{"formula": "TlNaO2", "sg": "No. 141", "case": "(101) surface plane, 8.5 Å thick", "xc": "PBEsol", "ionization energy [eV]": 4.8}